CH3CH(CH3)C(CH3)CH3* on mixed Ru/Si-terminated RuSi(110) (CsCl structure) | rev-vdW-DF2 (remark: this method missed its lab check) | formation energy w.r.t. CH4(g) + H2(g) 3.48 eV